First-principles data

Crystal & System & Method & Remark & Length of the shortest nitrogen–hydrogen bond [angstrom] & Longest N–H bond [angstrom] & Length of the shortest nitrogen–silicon bond [angstrom] & Longest N–Si bond [angstrom] & H···N length of the shortest donated hydrogen bond [angstrom] \\
\hline
NH$_2$/NH-terminated β-Si$_3$N$_4$(0001) with 6.0 NH$_2$ nm⁻² and 6.0 NH nm⁻² & surface N atom (bonded to 2 H and 2 Si; donating 2 H bonds to N; 1.4 Å below the adsorbate-free surface's top heavy atom) beside the adsorbed product of the step N-H* + MoCl5 → N-MoCl4* + HCl, surface coverage 0.67 nm⁻² & r2SCAN+rVV10 & the product may have lower forms & 1.03 & 1.05 & 1.82 & 1.84 & 1.91 \\